r²SCAN run on YBi2O4I in No. 123 finished: m_e* = 0.24 mₑ